Simulation summary

Cmcm ZrSi₂ (001) on P2₁/c ZrO₂ (110) by r2SCAN+rVV10 -> shortest film–substrate distance 1.68 Å, interface dipole Δ 1.42 eV